We ran r2SCAN on an O atom (bonded to 1 In and 2 Zn at 1.87 to 2.03 Å) in amorphous InGaZnO4 quenched at 270 K/ps (defect-free, quenched sample 3) (remark: such values missed their lab check; a learned potential made the glass; the sign means little, as η is near 1) and found that its ¹⁷O quadrupolar coupling constant C_Q is 4.22 MHz and its electric-field-gradient (EFG) asymmetry η is 0.95.
When H2 adsorbed on a full inhibitor layer of acetic acid (bound by AcOH + OH* → C2H3O2* + H2O; 3.4 per nm²) on OH-terminated amorphous SiO2 (4.1 OH nm⁻²) (1.45 nm² cell) is calculated with transition-state theory on HSE06-D3(BJ)//r²SCAN+rVV10 (remark: r2SCAN+rVV10 missed its lab check on layers' densities and losses; one patch of a glass that a learned potential made; the slab has a lower form), the activation energy of non-dissociative desorption at 250 °C (Arrhenius) is 0.03 eV, the log10(k_des/s⁻¹) for molecular desorption at 150 °C is 12.5, the log10(k_des/s⁻¹) for molecular desorption at 250 °C is 12.6, the log10(k_des/s⁻¹) for molecular desorption at 350 °C is 12.6 and the log10(k_des/s⁻¹) for molecular desorption at 450 °C is 12.6.